Computed values

gas-phase reaction Mo(EtCp)(CO)2(NO) → Mo(EtCp)(CO)2 + NO; ωB97M(2)//PBE0-D3(BJ) (remark: not checked against measurements; a ground state's spin is unsure); bond dissociation enthalpy, ΔH_298 359.2 kJ/mol
wurtzite GaN containing 16.7 at.% lutetium relative to total cations, (0001) film, equibiaxial strain -3%, one SQS realization (Ga40Lu8N48), single polarization domain; LDA (remark: the same calculation in r2SCAN+rVV10 missed its lab check); piezoelectric strain coefficient d33,f of a clamped thin film, normal to the film plane 1.64 pm/V
gaseous IrOBr4⁻, triplet, anion of: tetrabromooxoiridium; r2SCAN-D4//ωB97X-D3(BJ) (remark: the singlet is spin-contaminated, so the true gap is probably about twice this); singlet–triplet electronic energy gap (E_S − E_T) 0.27 eV
Mg_i in amorphous MgAl2O4, charge state q = +2, lowest-energy site per supercell, averaged over supercells; r²SCAN (remark: a learned potential made the glass); net atomic charge of Mg from Bader analysis 1.75 e; net spin magnetization 0 Bohr magnetons